amorphous Al₂O₃ with 7.2 OH/nm², reaction Mo(C6H6)2 → Mo(C6H6)* + C6H6 at a full inhibitor layer of acetic acid (bound by AcOH + OH* → C2H3O2* + H2O; 5.4 per nm²), less one molecule per cell,, supercell area of 1.11 nm²; optB88-vdW//r²SCAN+rVV10 (remark: not checked against measurements; a structure isn't fully relaxed; one patch of a glass that a learned potential made; the reference layer relaxed to a lower form; the separated products may be too high; the slab has a lower form); net reaction energy with reactants and products at infinite separation 1.87 eV
elementary step CH₃CH* + * → CH₃* + CH* on Mo(321); RPBE//rev-vdW-DF2 (remark: not checked against measurements); reaction energy relative to isolated adsorbed species, without coadsorbate interactions -0.83 eV
conversion of surface-bound cyclo[C(CH₂CH₃)CHCH(O)CHCH] to cyclo[C(CHCH₃)CHCH(O)CHCH] by O adatoms, with OH* as co-product, on Ru(10-11); optB88-vdW//rev-vdW-DF2 (remark: not checked against measurements); reaction energy relative to isolated adsorbed species, without coadsorbate interactions 0.08 eV
the reaction HI* + F* → HF* + I* on W(110); r²SCAN+rVV10//rev-vdW-DF2 (remark: not checked against measurements); reaction energy relative to isolated adsorbed species, without coadsorbate interactions -0.85 eV
β-Si3N4(0001) with 6.0 NH2 and 6.0 NH per nm², etch step (*N)2HfF2 + HCl(g) → (*N)HfClF2 + *NH (HCl breaking the Hf-N back bond; once the site has reacted with 1 HF; Hf in place of the reacting Si atom; the site also has a dative bond to *NH; the site also has a dative bond to *NH2), 1.50 nm² cell; RPBE//r²SCAN+rVV10 (remark: not checked against measurements; other bonds change too); relative energy of the product at the best site found (separated reactants as zero) -0.95 eV
glassy Al₃O₃N, reaction Al-O + H2O → Al-OH + H-O of one molecule with one Al-O bond, one representative scissile bond of 1.72 Å making angles of 109° and 144° at O, first shells: 3 O and 1 N around the attacked Al, 3 Al around the leaving O; r²SCAN+rVV10 (remark: this method missed its lab check on reaction energies; a learned potential made the glass; other bonds change too; the search is unsure in glasses with a metal; the attacked bond doesn't fully break; includes a lasting rearrangement of the glass); reaction energy relative to the gas-phase molecule and the pristine glass (negative = exothermic) 0.84 eV
methylated a-SiO₂ slab modeling SiOCH, bearing 2.8 Si-CH₃ groups and 1.4 OH groups per nm², reaction O-H* + Hf(MeCp)2Me(OMe) → O-Hf(MeCp)2(OMe)* + CH4 (Hf(MeCp)2Me(OMe) = methoxo(methyl)bis(methylcyclopentadienyl)hafnium), supercell area of 1.45 nm²; optB88-vdW//r²SCAN+rVV10 (remark: not checked against measurements; one patch of a glass that a learned potential made; the slab may have a lower form); reaction energy to the adsorbed products, relative to the separated reactants -2.92 eV; net reaction energy with reactants and products at infinite separation -2.68 eV; product desorption energy 0.25 eV
the reaction CNH* → CN* + H* on Cu(111); rev-vdW-DF2 (remark: not checked against measurements); reaction energy relative to isolated adsorbed species, without coadsorbate interactions -0.15 eV
loss of one H atom from adsorbed CH₃CH₂CH₂ to the Rh(111) surface, leaving CH₃CH₂CH* and H*; RPBE//rev-vdW-DF2 (remark: not checked against measurements); reaction energy relative to isolated adsorbed species, without coadsorbate interactions -0.45 eV
the reaction W(C6H6)* → W* + C6H6* on Si-terminated tetragonal WSi2(112); r²SCAN+rVV10//rev-vdW-DF2 (remark: this method puts whole depositions too far uphill); reaction energy relative to isolated adsorbed species, without coadsorbate interactions 1.95 eV
NH(a) → H(a) + N(a) on the Ir(111) surface with a preadsorbed NH layer of areal density 7.8 nm⁻², A = 1.03 nm²; optB88-vdW//rev-vdW-DF2 (remark: not checked against measurements); reaction energy relative to isolated adsorbed species, without coadsorbate interactions -0.14 eV
amorphous Ta₂O₅ with 4.7 OH/nm², reaction [C4H9S]* + Hf(NMe2)4 → NMe2* + [C4H9S]Hf(NMe2)3 (Hf(NMe2)4 = tetrakis(dimethylamido)hafnium) at a full inhibitor layer of butanethiol (bound by BuSH + OH* → C4H9S* + H2O; 3.1 per nm²), less one molecule per cell,, supercell area of 1.27 nm²; optB88-vdW//r²SCAN+rVV10 (remark: not checked against measurements; one patch of a glass that a learned potential made; the slab has a lower form); reaction energy to the adsorbed products, relative to the separated reactants -1.72 eV; net reaction energy with reactants and products at infinite separation -0.21 eV